Simulation summary

r2SCAN meta-GGA gives VMnIrGa (I-4m2) a ⟨V_Bader⟩(V) of 10.1 Å³, a ⟨V_Bader⟩(Mn) of 11.4 Å³, a ⟨V_Bader⟩(Ir) of 20.5 Å³ and a ⟨V_Bader⟩(Ga) of 12.9 Å³.